First-principles data

At the HISS level, the (110) surface of NiSn6Bi in C2/m (17.1 Å film) shows a calculated energy band gap of 0.0 eV.
According to HSE06, a (0001) film of NbCo3 (about 14 Å thick, with Cu for the outermost Co) has a calculated energy band gap of 0.0 eV.
At the r2SCAN+rVV10 level, ordered SrTe2.5Se0.5 in Cmm2, no. 35 shows a calculated energy band gap of 0.7 eV.
At the BLYP level, a (100)-cut slab of W5Mo4 (around 9 angstroms thick, outermost tungsten swapped out for tantalum) shows a calculated energy band gap of 0.0 eV.